{"compound": "Ba2Ca2BiTe2Br", "space_group": "I4/mmm, no. 139", "method": "SCAN+rVV10", "directionally averaged hole effective mass (harmonic mean) [mₑ]": 0.306}
{"compound": "AuInSTe", "space_group": "Cc, no. 9", "method": "r2SCAN+SOC", "directionally averaged hole effective mass (harmonic mean) [mₑ]": 0.915}
{"compound": "K2CaCd2Te4", "space_group": "C2/m, no. 12", "method": "SOGGA11", "directionally averaged hole effective mass (harmonic mean) [mₑ]": 0.886}
{"compound": "Al3PAs2", "space_group": "P3m1, no. 156", "method": "SCAN", "directionally averaged hole effective mass (harmonic mean) [mₑ]": 0.298}
{"compound": "Ca3Al3Si2TaO14", "space_group": "P321, no. 150", "method": "r²SCAN", "remark": "doubtful", "directionally averaged hole effective mass (harmonic mean) [mₑ]": 3.032}
{"compound": "Na2SnMg2Te4", "space_group": "C2/m, no. 12", "method": "DFT-LDA", "remark": "doubtful", "directionally averaged hole effective mass (harmonic mean) [mₑ]": 0.421}
{"compound": "barium bismuth oxyborate (BaBiBO4)", "space_group": "C2/m, no. 12", "method": "TM", "remark": "doubtful", "directionally averaged hole effective mass (harmonic mean) [mₑ]": 2.980}
{"compound": "Ca2LaTaO6", "space_group": "R-3", "method": "AM05", "directionally averaged hole effective mass (harmonic mean) [mₑ]": 2.789}
{"compound": "Li6Br2ICl3", "space_group": "P1", "method": "r²SCAN", "remark": "doubtful", "directionally averaged hole effective mass (harmonic mean) [mₑ]": 2.045}
{"compound": "SnHfO3", "space_group": "R3m, no. 160", "method": "r²SCAN", "directionally averaged hole effective mass (harmonic mean) [mₑ]": 0.968, "ω_max(Γ) of the simulation cell [cm⁻¹]": 798.2}
{"compound": "Cs2PtP2", "space_group": "Cmcm, no. 63", "method": "r²SCAN", "remark": "doubtful", "directionally averaged hole effective mass (harmonic mean) [mₑ]": 0.773}
{"compound": "MgCd2WO6", "space_group": "R3, no. 146", "method": "AM05", "directionally averaged hole effective mass (harmonic mean) [mₑ]": 2.379}
{"compound": "TeSeO4", "space_group": "Pmc21, no. 26", "method": "HSE06+D3(BJ)", "directionally averaged hole effective mass (harmonic mean) [mₑ]": 2.774, "ω_max(Γ) of the simulation cell [cm⁻¹]": 916.9}
{"compound": "BaHfS3", "space_group": "R-3c", "method": "GGA-PBEsol", "directionally averaged hole effective mass (harmonic mean) [mₑ]": 0.294}
{"compound": "TiSi4C5", "space_group": "P3m1, no. 156", "method": "r²SCAN", "directionally averaged hole effective mass (harmonic mean) [mₑ]": 0.711}
{"compound": "Li2ZnScInSe4S", "space_group": "Cm", "method": "r2SCAN+D3(BJ)", "directionally averaged hole effective mass (harmonic mean) [mₑ]": 0.759}